DFT results

We ran PBEsol ΔSCF on r²SCAN+rVV10 geometries on a surface Zn atom (bonded to 4 O; 1.4 Å below the adsorbate-free surface's top heavy atom; one of 3 alike) beside intact adsorbed SiMe2(NMe2)2 on hydroxylated wurtzite ZnO(0001), with 5.6 bridging OH per nm² (coverage 0.92 per nm²) (remark: its lab check passed, but had no case like this; the slab has an unscreened polarization field; the slab's own field lowers the top's lines by roughly 0.2 eV against the substrate's; a bond of the surface opens) and found that its binding energy offset of the zinc 2p3/2 photoemission peak from the substrate's own peak is 0.17 eV.